isolated neutral Ar–Pb atom pair, lowest electronic state found, relative to the separated-atom limit / scalar-relativistic CCSD(T) (remark: not checked against measurements; lacks spin-orbit coupling, which matters here) / interaction energy (2.8 Å apart) 0.126 eV / interaction energy (3 Å apart) 0.007 eV
adsorbate-free (0001) surface of alpha-phase Al2O3, etch step SF4(g) → F (on 1 Al) + SF3 (near the surface, with no covalent bond to it), where the SF3 is held as a cation (SF4 breaking its S-F bond), lateral cell size: 1.37 nm² / HSE06-D3(BJ)//r²SCAN+rVV10 (remark: not checked against measurements) / activation barrier (from the start of the path) -0.03 eV / transition-state energy (relative to the separated reactants) -1.62 eV / reverse barrier 0.23 eV
fcc Ir(111) with a flat, clean surface, primitive surface cell / r2SCAN meta-GGA / relaxation of the top interlayer spacing (negative if it contracts) -2.2 %
SrTiO3 [Pm-3m], cubic perovskite structure, in tension along [111], other stresses relaxed / r2SCAN meta-GGA (remark: in r2SCAN the structure is unstable, or nearly so, even before it's strained; run without spin, though a magnetic state lies lower at the highest stress) / volume change (at 15% tensile strain) 8.6 % / volume change (at 17.5% tensile strain) 10.2 % / volume change (at 20% tensile strain) 11.8 % / volume change (at 22.5% tensile strain) 13.4 % / volume change (at 25% tensile strain) 15.2 % / volume change (at 27.5% tensile strain) 16.9 %
amorphous In-Zn-O with In:Zn = 1:1, Zn atom (bonded to 4 O; 3.30 Å from the defect) at an O vacancy (charge +2; the missing O was bonded to 3 In; nearest metals In at 1.9 Å, In at 2.1 Å, In at 2.6 Å, Zn at 2.9 Å and Zn at 3.3 Å) / r2SCAN meta-GGA (remark: such values missed their lab check; a learned potential made the glass; the sign means little, as η is near 1) / quadrupole coupling C_Q of ⁶⁷Zn 15.5 MHz / field-gradient asymmetry η 0.94
gas-phase dissociation GaBr3(py) → GaBr2(py) + Br, py: pyridine / r²SCAN-D4//ωB97X-D3(BJ) (remark: not checked against measurements) / bond dissociation energy at 0 K 3.79 eV
bare Si(001)-2×1 surface, reaction AsH3(g) → AsH2* + H* (dissociative adsorption; AsH2 goes to the Si atom and H to the Sb atom) at the two atoms of one dimer (bare Si and bare Sb), 2.36 nm² simulation cell / r²SCAN+rVV10 (remark: this method missed its lab check on barriers; a barrierless path may exist; a lower path may exist; the adsorbed state is at another site) / activation barrier (from the adsorbed state) 1.22 eV
reaction Al(dmap)(CH3)* → Al(dmap)* + CH3* on Ni(111), dmap: 1-dimethylamino-2-propoxide / rev-vdW-DF2 (remark: this method missed its lab check) / activation barrier from the adsorbed reactant 0.35 eV
tetragonal (P42/nmc) Hf0.5Zr0.5O2 with Co on 9.38% of the cation sites and compensating vacancies on 4.69% of the O sites, stress-free, one quasi-random Zr15Hf14Co3O61 cell / r²SCAN+rVV10 / effective coordination number of Co 4.9 / mean bond length of Co 2.077 Å / effective coordination number of Hf 6.7 / mean bond length of Hf 2.130 Å / effective coordination number of Zr 6.7 / mean bond length of Zr 2.150 Å
gas-phase dissociation SiF3(SMe) → SiF2(SMe) + F / ωB97M-V//ωB97X-D3(BJ) (remark: not checked against measurements) / bond dissociation energy at 0 K 6.88 eV
single H2S molecule on a pristine freestanding hexagonal SiO2 bilayer / RPBE-D3(0) on r²SCAN+rVV10 geometries (remark: r2SCAN+rVV10 missed its lab check on the few such cases measured; partly strain, at r2SCAN+rVV10's lattice constant) / energy relative to the free gas (at the transition state for passing through) 2.29 eV / barrier to pass through the sheet from its physisorption well 2.48 eV / barrier from its well within the opening to the highest point of its way through 1.79 eV
Al(acac)(CH3)2 adsorbed on Mo(111), acac: acetylacetonate / detailed balance with unit sticking on optB88-vdW//rev-vdW-DF2 (remark: the same calculation in rev-vdW-DF2 missed its lab check on binding energies) / log10 of the desorption rate constant in s⁻¹ (200 °C) -11.4 / log10 of the desorption rate constant in s⁻¹ (300 °C) -5.9 / log10 of the desorption rate constant in s⁻¹ (400 °C) -2.1